With HSE06 on r2SCAN geometries, we obtain for a Ga atom (neighbours O at 1.84, 1.89, 1.93, 2.03 and 2.07 Å; nearest metal Ga at 2.91 Å; 5.22 Å from the defect) at an O vacancy (charge +1; the missing O was bonded to 3 Ga; nearest metals Ga at 1.9 Å, Ga at 2.2 Å, Ga at 2.6 Å, Ga at 2.7 Å and Ga at 2.9 Å) in Ga2O3 in the amorphous state (remark: not checked against measurements; a learned potential made the glass; this method's Ga and In couplings were 30 to 70% too small in two measured radicals; the isotropic part lacks core polarization; this form is never the stable one in HSE06) an isotropic hyperfine coupling a_iso of gallium-69 of 42.3 MHz, a smallest-magnitude principal value of the ⁶⁹Ga hyperfine tensor of 41.2 MHz, a ⁶⁹Ga HFC tensor principal value of intermediate magnitude of 41.4 MHz and a largest-magnitude principal value of the ⁶⁹Ga hyperfine tensor of 44.2 MHz.
With DFT-r2SCAN, we obtain for a Ga atom (neighbours O at 1.82, 1.82 and 1.83 Å; nearest metal Zn at 2.75 Å; 2.15 Å from the defect) with the most spin in its sphere at an O vacancy (charge +1; the missing O was bonded to 1 In, 1 Ga and 1 Zn; nearest metals Zn at 1.7 Å, Ga at 2.1 Å, In at 2.5 Å, Ga at 3.2 Å and Ga at 3.5 Å) in a-InGaZnO4 obtained at a quenching rate of 270 K ps⁻¹ (remark: not checked against measurements; a learned potential made the glass; this method's Ga and In couplings were 30 to 70% too small in two measured radicals; the isotropic part lacks core polarization; this form is never the stable one in HSE06) an isotropic hyperfine coupling a_iso of gallium-69 of 1042 MHz, a smallest-magnitude principal value of the ⁶⁹Ga hyperfine tensor of 981 MHz, a ⁶⁹Ga HFC tensor principal value of intermediate magnitude of 982 MHz and a largest-magnitude principal value of the ⁶⁹Ga hyperfine tensor of 1162 MHz.